Crystal & Symmetry & lab value & Method & ΔH$_f$ [eV per atom] \\
\hline
Ca$_2$MgIn$_2$As$_2$Te$_2$ & P6$_3$/mmc, #194 & - & r²SCAN+rVV10 & -1.1 \\
Mn$_2$Sb & F-43m, #216 & Mn2Sb (P4/nmm): formation enthalpy -7.8 kcal/mol (298 K) & r²SCAN & -0.1 \\
B23C18N23 & Cm & - & r²SCAN & -1.0 \\
GdBi31O16Se32 & P4mm & - & r²SCAN+rVV10 & -0.8 \\
Bi$_2$Mg$_{16}$Cd$_7$Te$_{23}$ & P1, #1 & - & HSEsol & -0.8 \\
Ca$_3$Ge$_2$ & P4/mbm, #127 & - & r²SCAN & -0.7 \\
Ta$_2$WN$_3$ & P-62m, #189 & - & r²SCAN & -1.0 \\
Mn$_3$NiSb$_3$ & Pnma, #62 & - & r²SCAN & -0.2 \\
Mg$_2$HgS$_2$Br$_2$ & C2/m, #12 & - & HSE06 & -1.2 \\
ZnAl$_2$P$_2$S & Imm2, #44 & - & r²SCAN & -0.8 \\
HfPt$_7$Cu & P312, #149 & - & r²SCAN & -0.5 \\
CsTiCl$_3$ & Pm-3m, #221 & CsTiCl3 (P63/mmc): formation enthalpy -245.7 kcal/mol & r²SCAN+U & -2.1 \\
CsHf$_{12}$C$_3$N$_{12}$ & C2/m, #12 & - & PBEsol & -1.5 \\
KBaCu$_4$S$_4$ & Cmmm, #65 & - & r²SCAN & -0.9 \\
Lu$_4$Zr$_3$O$_{10}$SCl$_2$ & Pm, #6 & - & r²SCAN+rVV10 & -3.6 \\
Ba$_2$Pb$_4$(OH)$_2$S$_5$ & R-3m, #166 & - & vdW-DF3-opt2 & -1.2 \\
CsVB$_2$O$_6$ & Cmc2$_1$, #36 & - & r²SCAN & -2.5 \\
Ba$_3$Ir$_4$Zn$_4$ & I-43m, #217 & - & r²SCAN & -0.3 \\
Li$_2$MgHf$_2$N$_4$ & R-3m, #166 & - & r²SCANh & -1.5 \\
Li47TcO23N & Pm & - & PBE0 & -1.7 \\
NiSnSi$_2$As$_4$ & I-42m, #121 & - & HSE06+D3 & 0.0 \\
Sn$_2$IrO$_6$ & Cmmm, #65 & - & r²SCAN & -1.5 \\
Ra$_2$B$_2$O$_5$ & P2$_1$/c, #14 & - & r²SCAN & -2.9 \\
MgPtAu$_4$Sc$_2$O$_8$ & C2/m, #12 & - & r²SCAN & -1.7 \\